Computed values

Crystal	Symmetry	System	Functional	Remark	Result
cubic gallium monoarsenide (GaAs)	F-43m	Y_Ga at the ESF on the (111) plane, charge 0, relative to its site in the bulk	PBEsol on rescaled r2SCAN geometries (VASP)	not checked against measurements	site energy at 1.2 Å from the fault center toward the anion face (cubic stacking) -0.120 eV; E_seg (hexagonal stacking, 2.0 Å from the fault midplane toward the cation face) -0.079 eV
hexagonal carborundum (SiC)	P63mc	B_Si at the (4,4) quadruple Shockley stacking fault (4SSF) on (0001), 4H polytype, Zhdanov numbers counted towards the Si face, charge -1, relative to its hexagonal site in the bulk on the polar fault's lower-energy side	HSE06 on r2SCAN geometries (VASP)	not checked against measurements; uncertain by about 0.01 eV from the potential step across the fault	E_site (hexagonal stacking, 0.9 Å from the fault midplane toward the anion face) 0.130 eV; site energy ΔE in a cubic stacking environment, 1.6 Å from the centre of the planar defect towards the cation-terminated face 0.166 eV; site energy ΔE in a cubic stacking environment, 4.1 Å from the centre of the planar defect towards the cation-terminated face 0.109 eV
cubic germanium (Ge)	Fd-3m	Al_Ge at the (111) CTB, charge 0, with its carrier, as in a heavily doped crystal, relative to its site in the bulk	HSE06 on r2SCAN geometries (VASP)	not checked against measurements; the cell has little or no gap	segregation energy in a hexagonally stacked layer 1.2 Å from the fault centre -0.012 eV; site energy ΔE in a cubic (ABC) stacking environment, 2.1 Å from the central plane of the planar defect -0.010 eV
cubic elemental silicon (Si)	Fd-3m	Al substituting for Si at an intrinsic stacking fault (ISF) on (111), charge -1, relative to its site in the bulk	PBEsol on rescaled r2SCAN geometries (VASP)	not checked against measurements	segregation energy in a hexagonally stacked layer 0.4 Å from the fault centre -0.050 eV; segregation energy in a hexagonally stacked layer 2.8 Å from the fault centre -0.036 eV